Within DFT-r2SCAN, Ba2Sb2Te5 (P21212, orthorhombic) is found to have a V/N of 38.0 Å³/atom.

Within diffusion Monte Carlo on cohesion (with LDA's fixed nodes), CaCl2F8 (I422, tetragonal) is found to have a DMC atomization energy per atom of 2.41 eV atom⁻¹.

Within DFT-r2SCAN, Co2In2Si3 (P-3m1, trigonal) is found to have a magnetic moment of 0.00 μ_B/atom.

Na2CdGeS4 (Pc, monoclinic) (spin-unpolarized) was studied in r²SCAN+rVV10, where its crystal density equals 3.03 g/cm³ and its cohesive energy equals 3.41 eV atom⁻¹.